At the GGA-PBEsol level, hafnium replacing vanadium in Mg2 O4 V1 (Fd-3m, cubic) (site fraction 1/4) shows a density of states N(E) averaged over approximately E_F ± 0.4 eV of 0.284 states/eV per atom, a spin polarisation near the Fermi level of 99.34 %, a total magnetic moment per cell of 3 μB and a maximum local spin moment of 0.890 μB.